Calculated properties

surface reaction SiF₃N(CH₃)₂(ads) → SiF₂N(CH₃)₂(ads) + F(ads) on C49-TiSi₂(021) with Si termination (lattice parameters a < c < b) by harmonic transition-state theory on rev-vdW-DF2 (remark: this method missed its lab check on barriers; DFT didn't follow the whole path) → log10 of the forward rate constant in s⁻¹ at 200 °C 5.3, log10 of the forward rate constant in s⁻¹ at 300 °C 6.3, log10 of the forward rate constant in s⁻¹ at 400 °C 7.0, log₁₀(k_−1/s⁻¹), reverse step, per site with θ = 1 for each reacting adsorbate, T = 300 °C 4.6, log10 of the fraction of gas-phase collisions with the surface that lead to reaction at 300 °C -6.7
initially bare TiN(100), then modified (N replaced by 2 O: 8.4 per nm²), recoil ejection of O from the surface, outermost O atom with 2 O-Ti bonds to the surface, recoil along the outward surface normal, 0.71 nm² cell, 0 K by RPBE on r2SCAN geometries (remark: not checked against measurements) → single-point removal energy of neutral O with no geometry optimization 8.78 eV
isolated neutral Na–Xe atom pair, minimum-energy electronic state among those found by scalar-relativistic r2SCAN → energy spacing of the two most stable electronic configurations identified at an interatomic distance of 0.4 Å 0.33 eV, energy spacing of the two most stable electronic configurations identified at an interatomic distance of 0.45 Å 0.77 eV, energy spacing of the two most stable electronic configurations identified at an interatomic distance of 0.5 Å 0.02 eV, energy spacing of the two most stable electronic configurations identified at an interatomic distance of 0.6 Å 0.12 eV, energy spacing of the two most stable electronic configurations identified at an interatomic distance of 0.7 Å 0.97 eV, energy spacing of the two most stable electronic configurations identified at an interatomic distance of 0.8 Å 0.96 eV
pair of W(110) electrodes separated by amorphous HfO₂, Hf atom (bonded to 4 O at 1.99 to 2.44 Å and 3 W at 2.92 to 3.69 Å; 2.7 Å into the amorphous HfO2 from the electrode's outer plane) in a stack by LAK ΔSCF on r2SCAN geometries (remark: atoms' shifts narrowly missed their lab check; one small model of the interface; the stack has a lower, rebuilt form; a final state screened by an electron from the metal, up to 1 eV under the poorly screened one; the shift's zero is unsure by a few tenths of an eV; the frozen core made Hf's shifts 21% too large in test molecules) → Hf 4f BE shift (reference: mean peak position in amorphous HfO₂, 3–5.5 Å from the metal) -0.82 eV
a-InGaZnO₄ cooled at a rate of 3 × 10¹² K/s, Ga atom (neighbours O at 1.79, 1.80 and 1.87 Å; nearest metal Zn at 2.87 Å; 1.6 Å from the defect) with the most spin in its sphere at an O vacancy (charge +1; the missing O was bonded to 2 In, 1 Ga and 1 Zn; nearest metals Ga at 1.6 Å, Zn at 2.0 Å, In at 2.1 Å, In at 2.5 Å and Zn at 3.3 Å) by r²SCAN (remark: a learned potential made the glass; this form is never the stable one in HSE06) → s-like net spin within the atom's PAW radius 0.030 electrons, p spin population ρ_p inside the atom's PAW sphere 0.070 electrons, d component of the site-projected spin magnetisation (PAW sphere) 0.015 electrons
gas-phase EI fragmentation pathway CHFCl₂ + e⁻ → CHFCl + Cl⁺ + 2e⁻ by ωB97M-V//ωB97X-D3(BJ) → thermodynamic threshold (T = 0 K) 16.44 eV
α-cristobalite SiO₂(101) slab with single (Q3) silanols at a coverage of 4.9 nm⁻², B atom (in C6H19BHfN3O2; bonded to 2 O, and to O of the surface) of the adsorbed product of the step B-O-H* + Hf(NMe2)4 → B-O-Hf(NMe2)3* + HNMe2 (earlier: BCl3 binds at O-H and loses Cl as HCl, then H2O replaces the grafted group's Cl with OH, releasing HCl (twice)), surface coverage 0.61 nm⁻² by r2SCAN ΔSCF on r2SCAN+rVV10 geometries (remark: not checked against measurements; the product may have lower forms; less sure, as electrons probably drifted into a level that the hole pulls down) → B 1s binding energy shift relative to B bonded to 3 Cl in gas-phase BCl₃ -1.69 eV, final-state component ΔE_final of the B 1s shift from B bonded to 3 Cl in BCl₃ gas -0.06 eV
slab model of the monoclinic Hf₀.₅Zr₀.₅O₂ (001) surface (P21/c, free-standing, 4 cation layers), alternating Hf and Zr planes, in-plane lattice parameters relaxed, as-cut areas used, clean surfaces by r2SCAN+rVV10 (remark: not checked against measurements) → parent-crystal ΔE vs. bulk monoclinic (P21/c) 0.4 meV per cation
YPt₂Sn (space group P6₃/mmc), geometry optimized at the r²SCAN level by r2SCAN + Boltzmann transport with a constant relaxation time (remark: this method missed its lab check on Hall coefficients for a constant mean free path; so anisotropic that a polycrystal's value can lie far from the mean) → ordinary Hall coefficient R_0 at 295 K in a weak field parallel to a (negative for electron-like carriers) 1.80 ×10⁻¹⁰ m³/C, low-field ordinary Hall coefficient R_H at 295 K for B ∥ c 5.83 ×10⁻¹⁰ m³/C, orientation-averaged normal Hall coefficient at 295 K (low field, negative for n-type conduction) 3.14 ×10⁻¹⁰ m³/C
clean Ru(0001), band of the Ru-B stretch of B bonded to two Cl and three Ru (mixed with the skeletal bend at B bonded to two Cl and three Ru; one mode per cell) at the reacting site after the step BCl3 → BCl2* + Cl*, cell area 1.0 nm² by r2SCAN+rVV10 (remark: such values missed their lab check in r2SCAN+rVV10; the product may have lower forms) → ω_harm 417 cm-1
GaN(101̄0) surface with each top-layer Ga capped by one OH and each top-layer N by one H, band of the Ga-O stretch of OH bonded to Ga (mixed with the antisymmetric Ga-N stretch of NH bonded to three Ga; skeletal bend at NH bonded to three Ga; 6 modes per cell), cell area 1.0 nm² by PBEsol (remark: not checked against measurements) → I_IR per cell (E ⊥ surface) 110 km/mol
bare Cu(111) vs. a-SiO₂ (4.1 OH/nm²), initial uptake of triethylaluminium with no inhibitor, gas-phase precursor at a pressure of 10 Pa by transition-state theory on optB88-vdW//r2SCAN+rVV10 (no better than guessing on published processes) (remark: r2SCAN+rVV10 missed its lab check on sticking probabilities; first steps on ideal surfaces, not a film's selectivity; one patch of a glass that a learned potential made; the limits are for a further step that takes 1 s or no time; the slab has a lower form; this approach missed its lab check on selectivity; uptake on Cu(111) may be too high) → lower limit of the common logarithm of the Cu(111)-to-SiO₂ uptake-rate ratio at 150 °C -1.9, lower limit of the common logarithm of the Cu(111)-to-SiO₂ uptake-rate ratio at 250 °C -2.5, lower limit of the common logarithm of the Cu(111)-to-SiO₂ uptake-rate ratio at 350 °C -2.9, upper limit of log10(R_Cu(111)/R_SiO₂) for uptake at 150 °C 0.0, upper limit of log10(R_Cu(111)/R_SiO₂) for uptake at 250 °C 0.0, upper limit of log10(R_Cu(111)/R_SiO₂) for uptake at 350 °C 0.0
a-InGaZnO (In:Ga:Zn = 4:2:3), O atom (bonded to 1 In, 1 Ga and 2 Zn; 3.08 Å from the defect) at interstitial H (charge -1; as a hydroxyl; nearest metals Ga at 2.4 Å, Zn at 2.6 Å, Zn at 2.8 Å, In at 2.9 Å and Ga at 3.0 Å) by r²SCAN (remark: such values missed their lab check; a learned potential made the glass; metals trap two of the electrons, and in HSE06 such forms are almost never as stable as charge +1; the sign means little, as η is near 1) → ¹⁷O C_Q -2.09 MHz, electric field gradient asymmetry parameter 0.95
hydroxylated tetragonal SrTiO3(001), SrO-ended, with 3.3 OH that bridge two Sr and 3.3 lattice OH per nm², surface O atom (bonded to Ti and 4 Sr; 1.6 Å below the surface's top heavy atom; one of 4 alike) by r2SCAN on r2SCAN+rVV10 geometries (remark: the real surface's full reconstruction is left out; the surface is metastable, as it has a lower form) → Bader effective charge of oxygen in the ground state -1.30 e, Bader charge of O with the core hole (hole charge included) -0.81 e
isolated neutral Ca–Rh atom pair, zero of energy at infinitely separated atoms, lowest electronic state obtained by scalar-relativistic Hartree-Fock (remark: not checked against measurements) → V(r = 0.25 Å) 9409.5 eV, V(r = 0.3 Å) 6283.1 eV, V(r = 0.35 Å) 4255.5 eV, V(r = 0.4 Å) 2964.0 eV, V(r = 0.45 Å) 2136.2 eV, V(r = 0.5 Å) 1577.5 eV
aqueous cleavage of the Si-Ge bond of SiH-Ge at a corner of a ten-atom cage cut from silicon and capped with H, as on a (111) face, with Si elsewhere (a cluster model of SiGe) by OH⁻, 3 extra explicit H2O, [etchant] = 1 M, direct route, no adduct by ωB97M-V/SMD//B3LYP-D4 (remark: this method missed its lab check) → free energy of the pre-reaction complex with respect to the isolated reactants at 25 °C 30.4 kJ mol⁻¹, ΔG‡(TS1) from separated reactants for Si–O formation, Si–Ge cleavage and H transfer at 25 °C 52.7 kJ mol⁻¹, relative free energy of the post-cleavage intermediate carrying a new group on its center (25 °C, sum of isolated reactants set to zero) 5.1 kJ mol⁻¹, free energy of the hydrogen-transfer transition state TS2 with respect to the isolated reactants at 25 °C 41.8 kJ mol⁻¹, relative free energy of the product complex (PC) at 25 °C, with the sum of the isolated reactants set to zero -36.0 kJ mol⁻¹
magnesium oxide (space group Fm3̄m), primary Mg recoil, PKA bonded to 6 O, 184-atom supercell, 0 K, recoil along [-0.03 0.87 1], 41° from the direction to a bonded neighbor, impact parameter 0.2 Å relative to the Mg atom 3.0 Å ahead by r2SCAN molecular dynamics (remark: this method missed its lab check in oxides; may depend on the cell's size, as an interstitial ended nearer an image of its vacancy; from the kinematics of one head-on collision with a free atom) → minimum xenon ion kinetic energy to reach the recoil threshold for any stable defect 70.9 eV, E_min of electrons to transfer E_d (any surviving defect) 316 keV
gas-phase reaction As(vinyl)3 → AsH(vinyl)2 + C2H2 by r2SCAN-D4//PBE0-D3(BJ) (remark: not checked against measurements) → ΔrH(298 K) 168.9 kJ mol⁻¹
(Sc,Ta)-codoped HfO₂ in the non-polar Pbcn phase, with Sc on 12.5% and Ta on 12.5% of cation sites, σ = 0, single SQS configuration, Hf₂₄Sc₄Ta₄O₆₄ by r2SCAN+rVV10 (remark: not checked against measurements) → shortest axis of the pseudocubic unit cell 4.869 angstrom, pseudocubic lattice parameter b_pc, with a_pc ≤ b_pc ≤ c_pc 5.188 angstrom, long-axis lattice parameter of the pseudocubic cell 5.706 angstrom
model native oxide of Mo: a-MoO₃, 4.1 OH nm⁻², reaction OH* + BuSH → SBu* + H2O (BuSH = butanethiol), 1.46 nm² supercell by optB88-vdW//r2SCAN+rVV10 (remark: not checked against measurements; one patch of a glass that a learned potential made) → E(adsorbed products) − E(separated reactants) -0.16 eV, ΔE_r for non-interacting reactants going to non-interacting products 1.00 eV, overall energy change from isolated reactants to isolated products (with annealing of the surface) 0.79 eV, by-product desorption energy 1.16 eV
diamond (carbon), substitutional lanthanum impurity (LaC), defect charge +1, concentration 1e20 cm⁻³, carrier-phonon scattering not included by HSE06 (partly with r2SCAN force constants) + T-matrix and Boltzmann transport (remark: the same calculation in r2SCAN missed its lab check on dopants that give free carriers; from a small supercell, whose images affect the defect strongly) → lattice thermal conductivity (T = 300 K, boundary mean free path Λ_b = 20 nm) 58.7 W m-1 K-1, lattice thermal conductivity (T = 300 K, boundary mean free path Λ_b = 100 nm) 143 W m-1 K-1, lattice thermal conductivity (T = 300 K, boundary mean free path Λ_b = 1000 nm) 240 W m-1 K-1
dicobalt hexacarbonyl tert-butylacetylene adsorbed on hydroxylated monoclinic HfO2(-111), with 2.3 terminal OH and 2.3 bridging OH per nm², molecular adsorption, coverage 0.76 nm⁻² by r2SCAN+rVV10 → deformation energy of the surface 0.14 eV, adsorbate preparation energy 0.07 eV, adsorbate-surface interaction energy relative to the deformed fragments -1.45 eV, change in nonlocal dispersion energy on adsorption -0.73 eV
amorphous InZnO_x (In/Zn = 1/3), O atom (bonded to 1 In and 3 Zn; 3.31 Å from the defect) at an O vacancy holding two H (charge +2; as one H on metal and a hydroxyl; the missing O was bonded to 3 In and 1 Zn; nearest metals Zn at 2.1 Å, In at 2.1 Å, In at 2.2 Å, In at 2.7 Å and Zn at 2.8 Å) by r²SCAN (remark: not checked against measurements; a learned potential made the glass; without the cell's charged background, about 0.2 eV higher per unit of positive charge; with the core hole its sign may differ) → initial-state O 1s core-level binding energy shift relative to the O average in the defect-free film 0.38 eV, O 1s BE shift (initial state only, same atom, defective minus pristine) 0.31 eV
clean Cu(111), reaction Ru(dmbd)(CO)3 → Ru(dmbd)(CO)2* + CO* (Ru(dmbd)(CO)3 = tricarbonyl(2,3-dimethylbutadiene)ruthenium) at a full inhibitor layer of pyridine (bound by pyridine → C5H4N* + ½ H2; 4.7 per nm²), A = 1.48 nm², P = 10 Pa by transition-state theory on optB88-vdW//r2SCAN+rVV10 (remark: not checked against measurements; from a constrained structure, not a true saddle; the final products' energy is unknown; with estimated vibrations) → log₁₀ of the net reaction rate per surface site (s⁻¹) at 150 °C, side reactions ignored -36.3, log₁₀ of the net reaction rate per surface site (s⁻¹) at 250 °C, side reactions ignored -30.1, log₁₀ of the net reaction rate per surface site (s⁻¹) at 350 °C, side reactions ignored -25.8
a-InGaZnO (In:Ga:Zn = 1:1:4), O atom (bonded to 1 Ga and 2 Zn; 3.72 Å from the defect) at interstitial H (charge -1; as a hydroxyl; nearest metals Zn at 2.4 Å, Zn at 2.6 Å, Zn at 2.6 Å, Ga at 2.7 Å and In at 2.7 Å) by r²SCAN (remark: such values missed their lab check; a learned potential made the glass; the structure isn't a minimum in HSE06; it may ionize in a larger cell; metals trap two of the electrons, and in HSE06 such forms are almost never as stable as charge +1) → ¹⁷O C_Q 4.23 MHz, electric field gradient asymmetry parameter 0.46
transfer of one H atom from adsorbed cyclo[C(CH₂CH₃)CH₂CH₂CH₂CH₂] to the surface, giving cyclo[C(CH₂CH₃)CH₂CH₂CH₂CH]*, on the aluminum-terminated (100) facet of RuAl by optB88-vdW//rev-vdW-DF2 (remark: not checked against measurements) → reaction energy with each species adsorbed separately 0.11 eV
gas-phase reaction Al(Me-amd)(C2H5)2 → AlH(Me-amd)(C2H5) + C2H4, Me-amd: N,N'-dimethylacetamidinate by transition-state theory on ωB97M-V//PBE0-D3(BJ) with Lindemann falloff (remark: this method missed its lab check on main-group rates) → log₁₀ of the unimolecular rate constant k_uni (s⁻¹) at 300 °C in 100 Pa of N₂ -5.9
anatase-phase TiO₂, (100) epilayer, biaxial strain 0%, SG I41/amd, parent anatase axes by LDA (remark: the same calculation in PBEsol on the r2SCAN+rVV10 structure missed its lab check) → clamped-ion permittivity ε_∞,a 6.90, ion-clamped dielectric constant along b 6.90, ε_∞ (E ∥ c) 6.28
Si–O bond-breaking reaction of Si(OH)F₂-OSiH₃ (SiO₂ cluster model) in water with NH₂OH as the O-nucleophile, extra explicit waters: 3, etchant: 1 M, mechanism: associative by ωB97M-V/SMD//B3LYP-D4 (remark: this method missed its lab check) → G(INT3, adduct) − G(separated reactants) at 25 °C 44.8 kJ mol⁻¹, TS4 Gibbs energy ΔG referenced to the separate reactants at 25 °C (Si–O bond rupture) 45.3 kJ mol⁻¹, relative free energy of the product complex (PC) at 25 °C, with the sum of the isolated reactants set to zero 8.1 kJ mol⁻¹
silicon, defect pair of a monovacancy and a chlorine interstitial defect (V_Si–Clᵢ), most stable geometry for each charge state by r²SCAN (remark: the spin is unsure) → minimum eigenvalue of the elastic dipole tensor P(q = +1), electron chemical potential at the VBM (positive for a defect that expands the host) 3.2 eV, second-largest principal value of the elastic dipole tensor P_ij at q = +1 with the Fermi level at the valence band edge (positive sign for expansion) 7.0 eV, P_1 in the +1 charge state for E_F = E_v (elastic dipole principal values ordered P_1 ≥ P_2 ≥ P_3, positive for dilatation of the crystal) 9.1 eV
amorphous In-Ga oxide (In:Ga = 1:5), O atom (bonded to 3 Ga; 3.69 Å from the defect) at interstitial H (charge +1; as a hydroxyl; nearest metals Ga at 2.3 Å, Ga at 2.4 Å, Ga at 2.5 Å, Ga at 2.8 Å and Ga at 3.4 Å) by LAK on r2SCAN geometries (remark: such values missed their lab check; a learned potential made the glass; includes a lasting rearrangement of the glass) → ¹⁷O C_Q 5.68 MHz
aluminum (space group Fm3̄m), (111) ISF, ε_⊥ = −3% (tension positive), energies as enthalpies at the resulting constant normal stress by r²SCAN (remark: not checked against measurements) → fault energy per unit area 182 mJ/m²